Simulation summary

## polar orthorhombic (Pca21) Hf0.5Zr0.5O2 with Si on 6.25% of the cation sites, (001) film at -3% biaxial strain, one quasi-random Hf15Zr15Si2O64 cell, uniform polarization reversal with oxygen crossing the cation planes, through Pbcm
r²SCAN results
remark: not checked against measurements
ferroelectric switching energy barrier: 147.6 meV per formula unit
total energy change on polarization reversal with the dopant configuration frozen: 12.8 meV per formula unit
half the switched polarization along c: 74.7 μC/cm2

## HfO2:(Lu,Ta) in the polar Pca2₁ phase, on 3.12% and 3.12% of cation sites respectively, zero stress, one Hf30LuTaO64 SQS supercell, coherent switching, oxygen moving across the cation planes, Pbcm pathway
r2SCAN+rVV10 results
remark: not checked against measurements
ferroelectric switching energy barrier: 165.8 meV per formula unit
total energy change on polarization reversal with the dopant configuration frozen: 0.2 meV per formula unit
half the switched polarization along c: 68.2 μC/cm2

## polar orthorhombic (Pca21) HfO2 with Al on 6.25% of the cation sites and compensating vacancies on 1.56% of the O sites, uniform switching through the tetragonal structure, (111) film, ε_biax = -2%, one quasirandom Hf30Al2O63 cell
PBEsol results
remark: not checked against measurements; the polar phase is strongly distorted; the tetragonal structure is distorted
ferroelectric switching energy barrier: 37.1 meV per formula unit
total energy change on polarization reversal with the dopant configuration frozen: 31.9 meV per formula unit
half the switched polarization along c: 40.9 μC/cm2

## polar orthorhombic (Pca21) HfO2 with Ce on 12.5% of the cation sites, with the dopants filling adjacent cation planes in turn, normal to the polar phase's a axis, stress-free, Hf28Ce4O64 cell, uniform polarization reversal with oxygen crossing the cation planes, through Pbcm
r2SCAN+rVV10 results
remark: not checked against measurements
ferroelectric switching energy barrier: 157.3 meV per formula unit
total energy change on polarization reversal with the dopant configuration frozen: 0.0 meV per formula unit
half the switched polarization along c: 68.7 μC/cm2

## wurtzite GaN with La on 8.33% of the cation sites, (0001) film at -2% biaxial strain, one quasi-random Ga44La4N48 cell, lowest unconstrained path found for polarization reversal in 48 formula units
r²SCAN results
remark: not checked against measurements
ferroelectric switching energy barrier: 87.2 meV per formula unit

## wurtzite ZnO alloyed with Sr at 25% of the cation sites, zero stress, single Zn36Sr12O48 SQS, lowest-energy unconstrained switching path found, 48 f.u. reversed
LDA results
remark: not checked against measurements
ferroelectric switching energy barrier: 38.5 meV per formula unit

## wurtzite ZnO alloyed with Cd at 4.17% of the cation sites, zero stress, single Zn46Cd2O48 SQS, lowest-energy unconstrained switching path found, 48 f.u. reversed
r2SCAN+rVV10 results
remark: not checked against measurements
ferroelectric switching energy barrier: 64.5 meV per formula unit

## polar orthorhombic ZrO2 (space group 29) with a cation-site Ge fraction of 3.12%, zero stress, one Zr31GeO64 SQS supercell, coherent switching, oxygen moving across the cation planes, Pbcm pathway
HSE06 on r2SCAN+rVV10 geometries results
remark: not checked against measurements
ferroelectric switching energy barrier: 171.6 meV per formula unit

## polar orthorhombic (Pca21) Hf0.5Zr0.5O2 with Gd on 6.25% of the cation sites and compensating vacancies on 1.56% of the O sites, (111) epitaxial film, biaxial strain of -2%, alloy modelled by one Hf15Zr15Gd2O63 SQS, spatially uniform switching by oxygen transit through the metal planes, via Pbcm
LDA results
remark: not checked against measurements
ferroelectric switching energy barrier: 128.7 meV per formula unit
total energy change on polarization reversal with the dopant configuration frozen: 9.2 meV per formula unit
half the switched polarization along c: 64.9 μC/cm2

## wurtzite GaN with Ca on 4.17% of the cation sites and Ta on 2.08% of the cation sites, stress-free, one quasi-random Ga45Ca2TaN48 cell, lowest unconstrained path found for polarization reversal in 48 formula units
LDA results
remark: not checked against measurements
ferroelectric switching energy barrier: 113.0 meV per formula unit

## wurtzite AlN alloyed with Lu at 8.33% of the cation sites, film orientation (0001), -2% biaxial strain, single quasi-random Al44Lu4N48 supercell, lowest unconstrained path located for switching 48 formula units
r²SCAN results
remark: not checked against measurements
ferroelectric switching energy barrier: 78.3 meV per formula unit

## wurtzite GaN with Sc on 25% of the cation sites, with the dopants confined to every second basal plane, stress-free, Ga36Sc12N48 cell, uniform polarization reversal through the layered hexagonal structure
r2SCAN+rVV10 results
remark: not checked against measurements
ferroelectric switching energy barrier: 283.9 meV per formula unit
total energy change on polarization reversal with the dopant configuration frozen: 0.1 meV per formula unit

## polar orthorhombic (Pca21) Hf0.5Zr0.5O2 with Sc on 6.25% of the cation sites and compensating vacancies on 1.56% of the O sites, film orientation (001), +2% biaxial strain, single quasi-random Hf15Zr15Sc2O63 supercell, lowest unconstrained path located for switching 32 formula units
r2SCAN+rVV10 results
remark: not checked against measurements; the path passes a structure below both polar states
ferroelectric switching energy barrier: 14.8 meV per formula unit

## wurtzite Al0.75Sc0.25N alloyed with B at 8.33% of the cation sites, (0001) epitaxial film, biaxial strain of +1%, alloy modelled by one Al32Sc12B4N48 SQS, spatially uniform P reversal passing through hexagonal BN-like layers
HSE06 on r2SCAN+rVV10 geometries results
remark: not checked against measurements
ferroelectric switching energy barrier: 173.0 meV per formula unit

## ZrO2 in the polar orthorhombic Pca2_1 phase, (001) film, ε_biax = 0%, homogeneous ferroelectric switching, layer-swapping path (polar to spacer, spacer to polar)
PBEsol results
remark: not checked against measurements
ferroelectric switching energy barrier: 43.7 meV per formula unit
half the switched polarization along c: 54.5 μC/cm2

## polar orthorhombic (Pca21) Hf0.5Zr0.5O2 with Ga on 18.8% of the cation sites and compensating vacancies on 4.69% of the O sites, stress-free, one quasi-random Hf13Zr13Ga6O61 cell, uniform polarization reversal with oxygen crossing the cation planes, through Pbcm
PBEsol results
remark: not checked against measurements
ferroelectric switching energy barrier: 151.2 meV per formula unit
total energy change on polarization reversal with the dopant configuration frozen: 0.8 meV per formula unit
half the switched polarization along c: 84.8 μC/cm2

## wurtzite Al0.67Sc0.33N alloyed with Ga at 8.33% of the cation sites, (0001) epitaxial film, biaxial strain of +2%, alloy modelled by one Al28Sc16Ga4N48 SQS, spatially uniform P reversal passing through hexagonal BN-like layers
LDA results
remark: not checked against measurements
ferroelectric switching energy barrier: 87.7 meV per formula unit
total energy change on polarization reversal with the dopant configuration frozen: 3.0 meV per formula unit

## polar orthorhombic ZrO2 (space group 29) with a cation-site Ti fraction of 6.25%, (111) film with εxx = εyy = +1% in the film plane, one Zr30Ti2O64 SQS supercell, homogeneous reversal, former spacer layers carrying the polarization afterwards and former polar layers acting as spacers
r2SCAN+rVV10 results
remark: not checked against measurements
ferroelectric switching energy barrier: 30.4 meV per formula unit
total energy change on polarization reversal with the dopant configuration frozen: 0.0 meV per formula unit
half the switched polarization along c: 48.0 μC/cm2
projection of the spontaneous electric polarisation onto the film normal: 27.7 μC/cm2

## ZrO2:(Sc,Ta) in the polar Pca2₁ phase, on 3.12% and 3.12% of cation sites respectively, zero stress, one Zr30ScTaO64 SQS supercell, coherent switching, oxygen moving across the cation planes, Pbcm pathway
PBEsol results
remark: not checked against measurements
ferroelectric switching energy barrier: 135.2 meV per formula unit
total energy change on polarization reversal with the dopant configuration frozen: -0.2 meV per formula unit
half the switched polarization along c: 66.6 μC/cm2

## wurtzite AlN alloyed with Lu at 33.3% of the cation sites, film orientation (0001), +1% biaxial strain, single quasi-random Al32Lu16N48 supercell, lowest unconstrained path located for switching 48 formula units
r2SCAN+rVV10 results
remark: not checked against measurements
ferroelectric switching energy barrier: 47.0 meV per formula unit

## polar orthorhombic HfO2 (space group 29) with a cation-site Ce fraction of 6.25%, (111) epitaxial film, biaxial strain of -2%, alloy modelled by one Hf30Ce2O64 SQS, spatially uniform switching by oxygen transit through the metal planes, via Pbcm
r2SCAN+rVV10 results
remark: not checked against measurements
ferroelectric switching energy barrier: 146.0 meV per formula unit
total energy change on polarization reversal with the dopant configuration frozen: 5.8 meV per formula unit
half the switched polarization along c: 67.4 μC/cm2
projection of the spontaneous electric polarisation onto the film normal: 40.2 μC/cm2

## polar orthorhombic (Pca21) Hf0.5Zr0.5O2 with Al on 6.25% of the cation sites and compensating vacancies on 1.56% of the O sites, zero stress, one Hf15Zr15Al2O63 SQS supercell, coherent switching, oxygen moving across the cation planes, Pbcm pathway
PBEsol results
remark: not checked against measurements
ferroelectric switching energy barrier: 140.3 meV per formula unit
total energy change on polarization reversal with the dopant configuration frozen: 10.9 meV per formula unit
half the switched polarization along c: 71.6 μC/cm2

## polar orthorhombic (Pca21) Hf0.5Zr0.5O2 with Ti on 6.25% of the cation sites, (111) film at 0% biaxial strain, one quasi-random Hf15Zr15Ti2O64 cell, uniform polarization reversal through the tetragonal structure
PBEsol results
remark: not checked against measurements
ferroelectric switching energy barrier: 55.8 meV per formula unit
total energy change on polarization reversal with the dopant configuration frozen: 2.1 meV per formula unit
half the switched polarization along c: 54.4 μC/cm2

## wurtzite AlN with In on 25% of the cation sites, with the dopants filling adjacent basal planes in turn, stress-free, Al36In12N48 cell, lowest unconstrained path found for polarization reversal in 48 formula units
HSE06 on r2SCAN+rVV10 geometries results
remark: not checked against measurements
ferroelectric switching energy barrier: 90.3 meV per formula unit

## polar orthorhombic (Pca21) Hf0.5Zr0.5O2 with Mg on 3.12% of the cation sites and compensating vacancies on 1.56% of the O sites, (111) film at -1% biaxial strain, one quasi-random Zr16Hf15MgO63 cell, uniform polarization reversal with oxygen crossing the cation planes, through Pbcm
LDA results
remark: not checked against measurements
ferroelectric switching energy barrier: 140.7 meV per formula unit
total energy change on polarization reversal with the dopant configuration frozen: 0.8 meV per formula unit
half the switched polarization along c: 65.2 μC/cm2

## polar orthorhombic (Pca21) ZrO2 with Gd on 6.25% of the cation sites and compensating vacancies on 1.56% of the O sites, (111) film with εxx = εyy = 0% in the film plane, one Zr30Gd2O63 SQS supercell, homogeneous reversal, former spacer layers carrying the polarization afterwards and former polar layers acting as spacers
HSE06 on r2SCAN+rVV10 geometries results
remark: not checked against measurements
ferroelectric switching energy barrier: 20.2 meV per formula unit

## HfO2 in the polar orthorhombic Pca2_1 structure with Gd replacing 12.5% and Ti replacing 6.25% of the cations, charge-balanced by vacancies on 3.12% of the O sites, zero stress, single Hf26Gd4Ti2O62 SQS, lowest-energy unconstrained switching path found, 32 f.u. reversed
PBEsol results
remark: not checked against measurements; the polar phase is strongly distorted
ferroelectric switching energy barrier: 52.0 meV per formula unit

## polar orthorhombic HfO2 (space group 29) with a cation-site Si fraction of 6.25%, (001) film with εxx = εyy = -2% in the film plane, one Hf30Si2O64 SQS supercell, homogeneous reversal, former spacer layers carrying the polarization afterwards and former polar layers acting as spacers
LDA results
remark: not checked against measurements
ferroelectric switching energy barrier: 53.3 meV per formula unit
total energy change on polarization reversal with the dopant configuration frozen: 0.0 meV per formula unit
half the switched polarization along c: 53.8 μC/cm2

## polar orthorhombic (Pca21) ZrO2 with Mg on 9.38% of the cation sites and compensating vacancies on 4.69% of the O sites, σ = 0, Zr29Mg3O61 SQS (one configuration), homogeneous P reversal through P4_2/nmc
r2SCAN+rVV10 results
remark: not checked against measurements; a more distorted form of the stress-free polar phase is lower; probably an upper bound
ferroelectric switching energy barrier: 17.1 meV per formula unit

## wurtzite Al0.67Sc0.33N alloyed with In at 16.7% of the cation sites, zero stress, single Al24Sc16In8N48 SQS, lowest-energy unconstrained switching path found, 48 f.u. reversed
r2SCAN+rVV10 results
remark: not checked against measurements
ferroelectric switching energy barrier: 75.0 meV per formula unit

## O-doped wurtzite Ga0.75Sc0.25N with O on 12.5% of anion sites and charge-compensating vacancies on 4.17% of cation sites, zero stress, single Ga34Sc12N42O6 SQS, lowest-energy unconstrained switching path found, 48 f.u. reversed
r2SCAN+rVV10 results
remark: not checked against measurements
ferroelectric switching energy barrier: 82.5 meV per formula unit

## HfO2:(Lu,Nb) in the polar Pca2₁ phase, on 3.12% and 3.12% of cation sites respectively, zero stress, single Hf30LuNbO64 SQS, lowest-energy unconstrained switching path found, 32 f.u. reversed
r²SCAN results
remark: not checked against measurements
ferroelectric switching energy barrier: 63.1 meV per formula unit